Calculated properties

cubic RbAu [No. 221], (110)-oriented surface, film 14.8 angstroms in thickness by vdW-DF-C09 -> ionization energy 2.91 eV
CdCl2-type CdBr₂ [No. 166], 2D sheet, layer count 3 by HSE06 -> ionization energy 8.03 eV
Sc4O3Se2S [C2], (100) surface, 17.5 Å film by LDA (remark: doubtful: the cells may differ in a second way, such as a distortion that only some of them made, so their differences needn't come from the stated change) -> ionization energy 4.59 eV
4H-Ge, (0001)-oriented surface, H-terminated 13.1 Å slab by PBEsol -> ionization energy 4.32 eV